Computed values

Calculations on Cd2SeTe (R3m) with DFT (LDA) yield a Hill shear modulus of 15.35 GPa, a Hill-averaged Young's modulus of 41.75 GPa, a single-crystal elastic constant C11 of 74.40 GPa, a single-crystal elastic constant C12 of 39.13 GPa, a single-crystal elastic constant C13 of 35.09 GPa and a single-crystal elastic constant C33 of 79.19 GPa.